{"formula": "bare Ru(0001)", "case": "surface Ru atom (bonded to H and 9 Ru; level with the adsorbate-free surface's top heavy atom) beside reacted EtI (split into C2H5 (on Ru) and I (on Ru)), coverage 0.99 per nm²", "xc": "r2SCAN on r2SCAN+rVV10 geometries", "remark": "other products may be lower", "Ru Bader charge (ground state) [e]": 0.03, "Bader charge of Ru with the core hole (hole charge included) [e]": -0.24}